At the hybrid DFT (HSE06) level, a neutral Al vacancy (V_{Al}) (4-fold site) in SrAl₃Si (space group I4mm) (45-atom cell) shows a D(E) averaged from about 0.4 eV below to about 0.4 eV above E_F of 0.291 states/eV per atom.